First-principles data

At the DFT (r2SCAN) level, the (001) surface of ScGe3 (space group Cmcm) (7.6 Å film) shows an E_surf of 1.00 J/m².

According to HISS, a (0 0 1)-oriented surface of Nb5Ru6Pt intermetallic (space group Immm, #71) (19.0 Å film) has a calculated electronic band gap of 0.00 eV.

At the r2SCAN+SOC level, TaW3N4 (tantalum tungsten nitride) (space group C2, #5) shows an electronic density of states near the Fermi level (within about 0.4 eV) of 0.345 states/eV per atom and an alloy formation enthalpy from the I41md parent compounds WN and TaN of -8.202 meV per atom.

At the PET-OMat-S (machine-learned potential) level, neutral Pd on the Sc site (PdSc) in ScPd2In2 intermetallic (space group P-3m1, #164) (30-atom cell, from the pure elements) shows a formation energy E_f of 1.42 eV.

At the hybrid DFT (HSE06) level, a (1 0 0)-oriented surface of SbTeSe (space group C2/m, #12) (6.3 Å film) shows a calculated electronic band gap of 0.00 eV.

According to DFT (PBEsol), BaScZn2 intermetallic (space group P4/mmm, #123) has an electronic density of states near the Fermi level (within about 0.2 eV) of 0.748 states/eV per atom and a mean Fermi velocity ⟨v_F⟩ of 4.165 10⁵ m/s.

According to rev-vdW-DF2, NbTeS (space group P2/m, #10) has a calculated electronic band gap of 0.00 eV.

According to hybrid DFT (HSE06), Ga-site vanadium in GaSb (gallium antimonide) (1 in 16) has a calculated largest E_g near the Fermi energy of 0.900 eV, a calculated HOMO-LUMO energy gap ΔE_HL of 0.900 eV, a net spin magnetic moment per cell of 2 μB and a maximum spin magnetic moment on a single atom of 2.191 μB. When undoped GaSb (F-43m) is measured, the band gap is 0.67 eV (direct).

At the DFT (r2SCAN) level, a neutral missing Mo atom (VMo) (site 4 of 4) in TiMo7 intermetallic (space group P4/mmm, #123) (32-atom cell, Ti-rich) shows a formation energy E_f of 3.51 eV.

According to rVV10, ordered GeSb2S0.5Te3.5 (space group Pm, #6) has a ΔE_f of -0.12 eV/atom.

At the mTASK level, Co substituting for Zr in ZrGeO4 (space group I41/a) (25% Co) shows a calculated largest E_g near the Fermi energy of 3.380 eV and a calculated HOMO-LUMO energy gap ΔE_HL of 0.542 eV.

At the AM05 level, P-site Se (SeP) in ordered Ga0.75Al0.25P (space group I-42m, #121) (1 in 16) (remark: doubtful: it includes the strain energy of another functional's geometry) shows a ΔE_sub of 0.69 eV.

At the HISS level, a neutral missing N atom (VN) (site 2 of 3) in Ti8C3N4 (space group C2/m, #12) (30-atom cell) shows an electronic density of states near the Fermi level (within about 0.4 eV) of 0.357 states/eV per atom.

According to HISS+SOC, the (001) surface of CoGeTe (space group Pbca) (11.0 Å film) has a calculated electronic band gap of 1.16 eV. In the lab, bulk CoGeTe (orthorhombic, Pbca) shows a band gap of 0.6 eV (approximate).

According to TM, a (1 0 0)-oriented surface of ordered Ge0.4Si0.6 (space group C2/c, #15) (8.7 Å film, hydrogen-capped) (remark: doubtful: it includes the strain energy of another functional's geometry) has an E_surf with the bulk solid and H2 molecules as reference states of 0.331 J/m².

According to DFT (LDA), a (1 0 0)-oriented surface of BaYb2NiO5 (barium ytterbium nickel oxide) (space group Immm, #71) (3.7 Å film) has a calculated electronic band gap of 0.00 eV.

According to DFT (LDA), a two-dimensional crystal of Hf3S2Se3Te (space group Cm, #8) (2 layers) (remark: doubtful) has an electron affinity χ of 5.19 eV.

According to DFT (PBEsol), a (0 1 0)-oriented surface of ordered GeS0.5Te0.5 (space group P2_1/m, #11) (10.0 Å film) has an E_surf of 0.32 J/m².

According to DFT (LDA), Mn-site In (InMn) in Sr2MnS2F2 (space group P-4m2, #115) (1 in 4) (remark: doubtful: it includes the strain energy of another functional's geometry) has a ΔE_sub of 0.51 eV.

At the DFT (LDA) level, a (1 1 0)-oriented surface of NaCdSbS3 (space group C2/c, #15) (8.5 Å film) shows a VBM depth below vacuum of 5.08 eV.

According to DFT (PBEsol), neutral Y on the Ru site (YRu) (site 1 of 2) in Y3RuO6 (yttrium ruthenium oxide) (space group R-3, #148) (40-atom cell) has an average nearest-neighbor outward relaxation at the defect site of 0.060 Å and a maximum host-atom displacement Δr_max of 0.203 Å.

At the DFT (r2SCAN) level, a (1 0 0)-oriented surface of Cs2PtHgBr6 (cesium platinum mercury bromide) (space group I4/mmm, #139) (7.8 Å film) shows an average distance from each atom to its closest neighbor of 2.711 Å, an extent of the slab's atomic coordinates along the surface normal of 6.778 Å and a shortest interatomic contact of 2.446 Å.

At the vdW-DF3-opt2 level, a (1 0 0)-oriented surface of SrAuCuSi2 (strontium gold copper silicide) (space group I-4m2, #119) (6.4 Å film) shows an E_vac − E_F of 4.07 eV.

At the r2SCAN+rVV10 level, a (1 0 0)-oriented surface of NiSi2P3 (space group Imm2, #44) (3.5 Å film) shows an E_vac − E_F of 5.37 eV.